Calculated properties

Crystal, Space group, Functional, Onset of strong absorption (10 per μm) [eV], Reflectance at 589 nm [%], Refractive index at 589 nm, Extinction coefficient at 589 nm, Refractive index at 193 nm, Extinction coefficient at 193 nm, observed
Mg4S3Te, P-4m2, r²SCAN, 4.491, 14.06, 2.200, 0.000, 2.513, 1.720, -
ordered SrTe₀.₅Se₂.₅, "Cmm2, orthorhombic", mTASK, 2.779, 25.84, 3.064, 0.104, 1.801, 1.088, -
Mg₂Pb₃SSe₃Te, "Imm2, orthorhombic", r²SCAN, 1.975, 42.87, 4.677, 0.719, 1.409, 1.656, -
pyrochlore scandium pyrogermanate, -, PBEsol, 4.507, 15.25, 2.282, 0.000, 2.308, 1.286, Sc2Ge2O7 (C2/m): refractive index = 1.847